{"formula": "PtPdGe2", "sg": "#11", "case": "+3% strain along [010], no Poisson relaxation", "xc": "GGA-PBEsol", "mean distance to the nearest neighbour [Å]": 2.495, "shortest distance from Pd to its first shell of neighbours [Å]": 2.492, "longest distance from Pd to its first shell of neighbours [Å]": 2.992}
{"formula": "wurtzite aluminum arsenide", "xc": "PBEsol+SOC", "computed band gap [eV]": 1.5, "experimental value": "AlAs (F-43m): band gap 2.16 eV (298 K)"}
{"formula": "SnGe", "sg": "Fmmm", "case": "+0.75% shear strain between [010] and [100]", "xc": "GGA-PBE", "density of states within about 0.2 eV of the Fermi level [states/eV per atom]": 0.402, "energy relative to the unstrained cell [meV/atom]": 0.147, "shear stress [GPa]": 0.229}
{"formula": "tetragonal BaC2", "sg": "I4/mmm", "xc": "GGA-PBEsol", "lowest optical phonon at the zone centre (negative if imaginary) [cm⁻¹]": 155.6, "mean electronic relative permittivity": 3.617}